Computed values

Sc2AlN3 (C2/m) / PBEsol (remark: doubtful) / mean clamped-ion dielectric constant: 9.513
tetragonal LiAlO2 (P4_12_12, No. 92), (001) face, 4.7 Å thin film / WC / electron affinity χ: 2.56 eV